Computed values

1. hafnium tantalum carbide HfTa3C4 [#221], N_C center (next to 6 Ta), 1 in 16: PBE electronic DOS in a window of about ±0.4 eV centered on the Fermi energy 0.308 states/eV per atom
2. B11 AuTi [#129], Nb_Ti center, 1 in 16: r²SCAN electronic DOS in a window of about ±0.4 eV centered on the Fermi energy 0.548 states/eV per atom
3. ordered Sn0.125Ge0.625Si0.25 [#156], As_Sn center, 1 in 4: r²SCAN electronic DOS in a window of about ±0.4 eV centered on the Fermi energy 0.153 states/eV per atom
4. Zr3Ti2Si3 [P63/mcm], Ag substituting for Ti, 1 in 8: r²SCAN electronic DOS in a window of about ±0.4 eV centered on the Fermi energy 0.564 states/eV per atom
5. Fe2Ga4Ge4MoW [#121]: AM05 electronic DOS in a window of about ±0.4 eV centered on the Fermi energy 0.655 states/eV per atom, electron spin polarization in an energy window around EF -27.32 %, largest local spin magnetic moment μ_spin 1.704 Bohr magnetons
6. BiTaSe4 [P-6m2], Pb substituting for Bi, under -1.5% of biaxial strain in the (0001) plane, 1 in 4: rev-vdW-DF2 electronic DOS in a window of about ±0.4 eV centered on the Fermi energy 0.661 states/eV per atom
7. molybdenum tin sulfide MoSn3S8 [#166], Sb_Sn center, 1 in 6: TPSS electronic DOS in a window of about ±0.4 eV centered on the Fermi energy 0.416 states/eV per atom
8. Ag3Cu3Sn2 intermetallic [#25], V_Sn (q = 0) center (site 1 of 2), under -0.75% of biaxial strain in the (100) plane (on the ordered crystal's own axes), 32-atom cell: r²SCAN electronic DOS in a window of about ±0.4 eV centered on the Fermi energy 0.268 states/eV per atom